Compound; Space group; Method; ρ [g cm⁻³]; Formation energy with respect to competing phases [meV/atom]; Atomisation energy per atom [eV/atom]
LiTaTeO6; R3, No. 146; r2SCAN+rVV10; 6.80; -17; 5.42